Simulation summary

## amorphous HfO$_2$ film surface with an areal OH density of 6.7/nm², reaction GaCl3 → GaCl2* + Cl* at a full inhibitor layer of (dimethylamino)trimethylsilane (bound by SiMe3(NMe2) + H* → SiC3H9* + C2H7N; 2.5 per nm²), 1.19 nm² cell, gas at 10 Pa
transition-state theory on rev-vdW-DF2//r2SCAN+rVV10 results
remark: not checked against measurements; one patch of a glass that a learned potential made; with estimated vibrations
lg(k/s⁻¹) for the reaction starting from the adsorbed state, 250 °C: 0.1